## a-Ga-Zn-O (cation ratio Ga:Zn = 1:2), O atom (neighbours Ga at 1.85 Å (which has 4 O), Zn at 1.89 Å (4 O), Zn at 1.93 Å (3 O); 3.22 Å from the defect) at an O vacancy holding one H (charge 0; as H on metal; the missing O was bonded to 1 Ga and 3 Zn; nearest metals Ga at 1.8 Å, Zn at 2.1 Å, Zn at 2.2 Å, Zn at 3.0 Å and Ga at 3.3 Å)
r2SCAN meta-GGA results
remark: a learned potential made the glass; this form is never the stable one in HSE06
site-projected s spin magnetisation (PAW sphere): 0.006 electrons
p spin population ρp inside the atom's PAW sphere: 0.048 electrons

## a-Ga-Zn-O (cation ratio Ga:Zn = 2:1), H atom (neighbours Zn at 1.74 Å (which has 4 O), Zn at 1.79 Å (3 O), Zn at 2.07 Å (4 O); nearest O at 2.46 and 2.54 Å) at interstitial H (charge 0; as H on metal; nearest metals Zn at 1.7 Å, Zn at 1.8 Å, Zn at 2.1 Å, Ga at 3.3 Å and Ga at 3.5 Å)
HSE06 on r²SCAN geometries results
remark: a learned potential made the glass; this form is never the stable one in HSE06
site-projected s spin magnetisation (PAW sphere): 0.138 electrons